compound, case, method, remark, result
"amorphous SiO2 with a methylated surface, used as a model of SiOCH, having 2.8 Si-CH3 and 1.4 OH per square nanometer", "reaction O-H* + NiCp2 → O-Ni(C5H5)* + CpH (NiCp2 = bis(cyclopentadienyl)nickel), A = 1.45 nm² per cell", ωB97M-V//r²SCAN+rVV10, not checked against measurements; one patch of a glass that a learned potential made; the slab may have a lower form, "reaction energy before product desorption, relative to the separated reactants -0.31 eV; ΔEr for non-interacting reactants going to non-interacting products 0.31 eV; ΔE, separated reactants → separated products, annealed surface 0.16 eV; by-product desorption energy 0.62 eV"
bare Ru(0001) surface, "reaction C4H11OSi* → CH2* + C3H9OSi* at a full inhibitor layer of methoxytrimethylsilane (bound by SiMe3(OMe) → SiC4H11O* + ½ H2; 2.5 per nm²), A = 1.57 nm² per cell", optB88-vdW//r²SCAN+rVV10, r2SCAN+rVV10 missed its lab check on layers' densities and losses; some of the layer's molecules broke further as it was packed; the products may lie far above their lowest places, energy of reaction to the adsorbed products -0.34 eV
a-HfO2 with an OH site density of 6.7 sites/nm², "reaction O-[C3H9Si]* + LaCp3 → O-La(C5H5)2* + [C3H9Si]C5H5 (LaCp3 = tris(cyclopentadienyl)lanthanum) at a full inhibitor layer of (dimethylamino)trimethylsilane (bound by SiMe3(NMe2) + H* → SiC3H9* + C2H7N; 2.5 per nm²), less one molecule per cell,, A = 1.19 nm² per cell", rev-vdW-DF2//r²SCAN+rVV10, not checked against measurements; one patch of a glass that a learned potential made, "reaction energy before product desorption, relative to the separated reactants -0.25 eV; ΔEr for non-interacting reactants going to non-interacting products 0.17 eV"
"Si(100)-(2×1):NH2,H (one pair per dimer, NH2 confined to one side of the dimer row)", "reaction [C4H9S]* + Hf(NMe2)4 → NMe2* + [C4H9S]Hf(NMe2)3 (Hf(NMe2)4 = tetrakis(dimethylamido)hafnium) at a full inhibitor layer of butanethiol (bound by BuSH + NH2* → C4H9S* + NH3; 3.4 per nm²), less one molecule per cell,, A = 1.18 nm² per cell", rev-vdW-DF2//r²SCAN+rVV10, not checked against measurements, "reaction energy before product desorption, relative to the separated reactants -0.72 eV"
amorphous Si3N4 with 4.3 NH2 and 4.3 NH per nm², "reaction NH2* + ethanedithiol → C2H5S2* + NH3 (ethanedithiol = 1,2-ethanedithiol), 1.16 nm² cell", r²SCAN+rVV10, not checked against measurements; its edge-sharing tetrahedra may be unusually reactive; one patch of a glass that a learned potential made; the slab has a lower form, "reaction energy before product desorption, relative to the separated reactants -0.72 eV; by-product desorption energy 0.52 eV"
bare Mo(110), "reaction [C6H5N]H* + Si(NCO)4 → [C6H5N]Si(NCO)3* + HNCO at a full inhibitor layer of aniline (bound by aniline → C6H6N* + ½ H2; 2.6 per nm²), 1.54 nm² cell", optB88-vdW//r²SCAN+rVV10, not checked against measurements, "reaction energy before product desorption, relative to the separated reactants 0.24 eV; ΔEr for non-interacting reactants going to non-interacting products 0.05 eV"
"TiN(111), with a full layer of NH in the places of the next N", "reaction Ru(tmm)(CO)3 → Ru(tmm)(CO)2* + CO (Ru(tmm)(CO)3 = tricarbonyl(trimethylenemethane)ruthenium), 0.93 nm² cell", rev-vdW-DF2//r²SCAN+rVV10, "not checked against measurements; a product has no bond to the surface, and might desorb", "reaction energy before product desorption, relative to the separated reactants 0.99 eV; ΔEr for non-interacting reactants going to non-interacting products 1.17 eV; by-product desorption energy 0.18 eV"
wurtzite CoO(0001) with 5.7 bridging OH per nm² (a model of cobalt's native oxide), "reaction O-H* + MoO2Cl2 → O-MoO2Cl* + HCl at a full inhibitor layer of acetylacetone (enol) (bound by Hacac + OH* → C5H7O2* + H2O; 2.8 per nm²), less one molecule per cell,, 1.40 nm² cell", optB88-vdW//r²SCAN+rVV10, not checked against measurements; other bonds change too; this method nearly closes the oxide's gap, "reaction energy before product desorption, relative to the separated reactants -2.96 eV; ΔEr for non-interacting reactants going to non-interacting products -2.43 eV"
bare Cu(110), "reaction HfCl4 → HfCl3* + Cl* at a full inhibitor layer of aniline (bound by aniline → C6H6N* + ½ H2; 3.7 per nm²), 1.08 nm² cell", optB88-vdW//r²SCAN+rVV10, "not checked against measurements; the inhibitors move aside, over an unknown barrier", "reaction energy before product desorption, relative to the separated reactants -0.52 eV"
"hydroxylated monoclinic ZrO2(-111), with 4.5 bridging OH per nm²", "reaction MoCl5 → MoCl4* + Cl* at a full inhibitor layer of ethanol (bound by EtOH + OH* → C2H5O* + H2O; 4.5 per nm²), 1.33 nm² cell", HSE06-D3(BJ)//r²SCAN+rVV10, not checked against measurements; in the adsorbed product the ligand only bridges to the surface, "reaction energy before product desorption, relative to the separated reactants -1.55 eV"
(2×1)-O/W(110) with 1/2 ML of O at 3-fold sites, "reaction RuO4 → RuO3* + O*, A = 1.13 nm² per cell", RPBE//r²SCAN+rVV10, not checked against measurements; other bonds change too, "reaction energy before product desorption, relative to the separated reactants -4.69 eV"
"amorphous Ta2O5 with 4.7 OH per nm², carrying the product of Ru(PhEt)(Et-chd) → RuC8H12* + C8H10* (and then C8H10 leaves to the gas)", "reaction Ru(Et-chd)* + H2 → RuH(Et-chd·H)*, A = 1.27 nm² per cell", rev-vdW-DF2//r²SCAN+rVV10, not checked against measurements; one patch of a glass that a learned potential made; the path runs on past a lower product; the precursor's own reaction is doubtful; the slab has a lower form, "reaction energy before product desorption, relative to the separated reactants 0.56 eV"
"clean NiSi(010) (Pnma setting, b the shortest axis)", "reaction Ru(EtCp)2 → C14H17Ru* + H* (by C-H scission; Ru(EtCp)2 = bis(ethylcyclopentadienyl)ruthenium), A = 1.13 nm² per cell", optB88-vdW//r²SCAN+rVV10, not checked against measurements; the slab has a lower form, "reaction energy before product desorption, relative to the separated reactants -1.46 eV"
"amorphous WO3 with 4.1 OH per nm² (a model of tungsten's native oxide), carrying the product of O-H* + Mo(cht)(CO)3 → O-Mo(CO)3(cht·H)*", "reaction Mo(CO)3(cht·H)* + H2 → MoH(CO)3* + cht·H2, A = 1.46 nm² per cell", r²SCAN+rVV10, not checked against measurements; one patch of a glass that a learned potential made; the precursor's own reaction is doubtful, "ΔE, separated reactants → separated products, annealed surface 0.32 eV"
a-MoO3 surface (4.1 OH nm⁻²) representing the native oxide of molybdenum, "reaction O-[C3H9Si]* + MoCl5 → O-MoCl4* + [C3H9Si]Cl at a full inhibitor layer of (dimethylamino)trimethylsilane (bound by SiMe3(NMe2) + H* → SiC3H9* + C2H7N; 2.7 per nm²), A = 1.46 nm² per cell", rev-vdW-DF2//r²SCAN+rVV10, not checked against measurements; one patch of a glass that a learned potential made, "reaction energy before product desorption, relative to the separated reactants 0.47 eV; ΔEr for non-interacting reactants going to non-interacting products 0.10 eV"
buckled-dimer p(2×2) phase of the clean Si0.5Ge0.5 (100) face, "reaction Si3H8 → SiH(SiH3)2* + H*, A = 1.22 nm² per cell", r²SCAN+rVV10, not checked against measurements; one random arrangement of the alloy, "reaction energy before product desorption, relative to the separated reactants -2.48 eV"
"disordered RuO2 layer on Ru(0001), with 3.8 OH per nm² (a model of ruthenium's native oxide)", "reaction O-H* + Ru(EtCp)2 → O-Ru(EtCp)* + EtCpH (Ru(EtCp)2 = bis(ethylcyclopentadienyl)ruthenium) at a full inhibitor layer of pyridine (bound by pyridine → pyridine*; 1.9 per nm²), 1.57 nm² cell", rev-vdW-DF2//r²SCAN+rVV10, not checked against measurements; its electronic state is in doubt; one patch of a glass that a learned potential made; the reference layer relaxed to a lower form, "reaction energy before product desorption, relative to the separated reactants 0.47 eV"